DFT results

At the ωB97X-D3(BJ) level, gaseous HSO2⁺ (singlet, rearranged, cation of: hydridodioxosulfur) shows a Hirshfeld charge on the S atom of 0.79 e, a least positive Hirshfeld charge on one O atom of -0.05 e, a most positive Hirshfeld charge on one O atom of -0.04 e and a Hirshfeld charge on the H atom of 0.29 e.
At the ωB97X-D3(BJ) level, gaseous SF4 (name: sulfur tetrafluoride) shows a Hirshfeld charge on the S atom of 0.51 e, a least positive Hirshfeld charge on one F atom of -0.19 e and a most positive Hirshfeld charge on one F atom of -0.06 e.
At the ωB97X-D3(BJ) level, gaseous SO2Br (name: bromodioxosulfur) shows a Hirshfeld charge on the S atom of 0.48 e, a Hirshfeld charge on each O atom of -0.23 e, a Hirshfeld charge on the Br atom of -0.01 e, a Hirshfeld spin population on the S atom of 0.33, a Hirshfeld spin population on each O atom of 0.17 and a Hirshfeld spin population on the Br atom of 0.32.
According to ωB97X-D3(BJ), gaseous S(OH)2⁺ (doublet, cation of: dihydroxosulfur) has a Hirshfeld charge on the S atom of 0.63 e, a least positive Hirshfeld charge on one hydroxo ligand of 0.17 e, a most positive Hirshfeld charge on one hydroxo ligand of 0.19 e, a Hirshfeld spin population on the S atom of 0.66, a lowest Hirshfeld spin population on one hydroxo ligand of 0.16 and a highest Hirshfeld spin population on one hydroxo ligand of 0.18.
At the ωB97X-D3(BJ) level, gaseous SO2F (name: fluorodioxosulfur) shows a Hirshfeld charge on the S atom of 0.55 e, a Hirshfeld charge on each O atom of -0.23 e, a Hirshfeld charge on the F atom of -0.08 e, a Hirshfeld spin population on the S atom of 0.44, a Hirshfeld spin population on each O atom of 0.23 and a Hirshfeld spin population on the F atom of 0.10.
At the ωB97X-D3(BJ) level, gaseous S(OMe)2⁺ (doublet, cation of: dimethoxosulfur) shows a Hirshfeld charge on the S atom of 0.56 e, a Hirshfeld charge on each methoxo ligand of 0.22 e, a Hirshfeld spin population on the S atom of 0.61, a lowest Hirshfeld spin population on one methoxo ligand of 0.18 and a highest Hirshfeld spin population on one methoxo ligand of 0.21.